Simulation summary

According to rev-vdW-DF2, Ru(Me-amd)(CO) adsorbed on Ru(10-15) precovered with 11.8 O per nm² (1.35 nm² cell, Me-amd: N,N'-dimethylacetamidinate) (remark: this method missed its lab check on clean surfaces; the search may have missed a lower arrangement of the layer; it binds differently on the clean surface) has a weakening of adsorption relative to the clean surface (positive if weaker) of 2.44 eV.
According to rev-vdW-DF2, HI adsorbed on Si-terminated IrSi(011) (axes b < a < c) with 8.9 I per nm² adsorbed beforehand (in-plane cell area 1.57 nm²) (remark: this method missed its lab check on clean surfaces; an adsorbed state may be short-lived; it binds differently on the clean surface) has a weakening of adsorption relative to the clean surface (positive if weaker) of 0.11 eV.